DFT results

barium platinum phosphide (BaPt₂P) [I4₁/amd], under biaxial strain of +4.5% in the (110) plane
functional: r²SCAN
strain normal to the (110) plane: -5.917 %

Ba₃Sc₂Cu₂O₅S₂ [I4/mmm], under biaxial strain of +1% in the (110) plane
functional: r²SCAN
strain normal to the (110) plane: -0.606 %

D022 NbAl₃, under biaxial strain of +1% in the (110) plane
functional: r²SCAN
strain normal to the (110) plane: -0.246 %

Tl2AsBi [I-42d], -1.2% biaxial strain in the (110) plane
functional: r²SCAN
strain normal to the (110) plane: 1.064 %

intermetallic RaCr₂Bi₂ [I4/mmm], under biaxial strain of +1% in the (110) plane
functional: GGA-PBEsol
strain normal to the (110) plane: -0.982 %

magnesium zinc oxide (MgZn₂O₃) [I4̄m2], under biaxial strain of +2% in the (110) plane
functional: GGA-PBEsol
strain normal to the (110) plane: -3.112 %

scandium indium germanide (Sc₅In₄Ge) [P4/mmm], under biaxial strain of -3% in the (110) plane
functional: r²SCAN
strain normal to the (110) plane: 2.320 %

Ca₆SnSiO₂ [P4/mmm], under biaxial strain of -1.2% in the (110) plane
functional: r²SCAN
strain normal to the (110) plane: 0.557 %

tetragonal perovskite KNbO₃, under biaxial strain of -2% in the (110) plane
functional: HSE
strain normal to the (110) plane: 1.284 %

WGe2 [I4/mmm], +2.4% biaxial strain in the (110) plane
functional: r²SCAN
strain normal to the (110) plane: -0.799 %

intermetallic FeRuPt₄Ni₄ [P4mm], under biaxial strain of +1.5% in the (110) plane
functional: GGA-PBEsol
strain normal to the (110) plane: -1.560 %

calcium magnesium platinum germanide (Ca₂MgPt₄Ge₃) [P4̄m2], under biaxial strain of -2% in the (110) plane
functional: r²SCAN
strain normal to the (110) plane: 4.226 %

CdZnS2 [P-4m2], -0.8% biaxial strain in the (110) plane
functional: GGA-PBEsol
strain normal to the (110) plane: 1.083 %

magnesium cadmium telluride (MgCd₃Te₄) [I4̄2m], under biaxial strain of +1.5% in the (110) plane
functional: HSE
strain normal to the (110) plane: -1.276 %

intermetallic Mn₂Mo₃Pt₂Ni₃ [P4/mmm], under biaxial strain of +1% in the (110) plane
functional: GGA-PBEsol
strain normal to the (110) plane: -1.107 %

ThCuPO [P4/nmm], under biaxial strain of +2% in the (110) plane
functional: r²SCAN
strain normal to the (110) plane: -1.502 %